Calculated properties

elementary step RuO3(OH)* + * → RuO3* + OH* on Ru(10-11) by harmonic transition-state theory on optB88-vdW//rev-vdW-DF2 (remark: the same calculation in rev-vdW-DF2 missed its lab check on barriers) → log10 kb (s⁻¹ per site, unit coverages) at 300 °C 9.4
the reaction Al(CH3CH(CH3)O)(CH3)2* → Al(CH3CH(CH3)O)(CH3)* + CH3* on Al-terminated Al3Ti(110) by harmonic transition-state theory on RPBE//rev-vdW-DF2 (remark: no saddle, as the path falls straight to the products; a reactant or product has no intact minimum) → log10 kb (s⁻¹ per site, unit coverages) at 300 °C 9.8
formation of Mo(NH)* and Cl* from Mo(NH)Cl* on the Mo/N-terminated β-Mo2N(001) slab by harmonic transition-state theory on r²SCAN+rVV10//rev-vdW-DF2 (remark: the same calculation in rev-vdW-DF2 missed its lab check on barriers; the program warned about an electronic state) → log10 kb (s⁻¹ per site, unit coverages) at 300 °C 11.8
dissociation of adsorbed CH2CC into CHCC* and H* on Si-terminated NbSi2(10-12) by harmonic transition-state theory on optB88-vdW//rev-vdW-DF2 (remark: the same calculation in rev-vdW-DF2 missed its lab check on barriers; the surface itself rearranges) → log10 kb (s⁻¹ per site, unit coverages) at 300 °C 3.0
the reaction Ir(CH2CHCH2)3* → Ir(CH2CHCH2)2(CH2CCH2)* + H* on Ir(111) by harmonic transition-state theory on RPBE//rev-vdW-DF2 → log10 kb (s⁻¹ per site, unit coverages) at 300 °C -4.1, log10 of the reactive uptake coefficient per gas-surface collision at T = 300 °C -8.6
dissociation of adsorbed CH3NH2 into CH2NH2* and H* on Al-terminated Al3Ta(110) by harmonic transition-state theory on optB88-vdW//rev-vdW-DF2 (remark: the same calculation in rev-vdW-DF2 missed its lab check on barriers; a lower minimum than the products' lies just after the saddle) → log10 kb (s⁻¹ per site, unit coverages) at 300 °C 2.0
surface reaction OSiO* → SiO* + O* on the Si-terminated PtSi(011) surface (axes b < a < c) by harmonic transition-state theory on optB88-vdW//rev-vdW-DF2 (remark: the same calculation in rev-vdW-DF2 missed its lab check on barriers; the surface itself rearranges) → log10 kb (s⁻¹ per site, unit coverages) at 300 °C 10.9
surface step CuI* + B* → Cu* + BI* on a Cu(111) surface by harmonic transition-state theory on r²SCAN+rVV10//rev-vdW-DF2 (remark: the same calculation in rev-vdW-DF2 missed its lab check on barriers; the saddle is only one stage's, and another may be higher; DFT didn't follow the whole path) → log10 kb (s⁻¹ per site, unit coverages) at 300 °C 12.5
surface dissociation step SiCl3F* + * → SiCl2F* + Cl* on Ni/Si-terminated NiSi(111) by harmonic transition-state theory on RPBE//rev-vdW-DF2 → log10 kb (s⁻¹ per site, unit coverages) at 300 °C -5.1, log10 of the reactive uptake coefficient per gas-surface collision at T = 300 °C -12.7
dissociation of adsorbed SiHCH3 into SiCH3* and H* on Si-terminated TaSi2(10-12) by harmonic transition-state theory on r²SCAN+rVV10//rev-vdW-DF2 (remark: the same calculation in rev-vdW-DF2 missed its lab check on barriers) → log10 kb (s⁻¹ per site, unit coverages) at 300 °C 10.4
the reaction CH3Cl* → CH3* + Cl* on Al/Ni-terminated NiAl(110) by harmonic transition-state theory on RPBE//rev-vdW-DF2 → log10 kb (s⁻¹ per site, unit coverages) at 300 °C 3.5, log10 of the reactive uptake coefficient per gas-surface collision at T = 300 °C -9.9
MoHO2I* + H* → MoO2I* + H2* on Mo(110) by harmonic transition-state theory on RPBE//rev-vdW-DF2 (remark: a bond is so stretched that an adsorbate may be little more than its pieces; only an estimate, as no saddle converged) → log10 kb (s⁻¹ per site, unit coverages) at 300 °C 9.4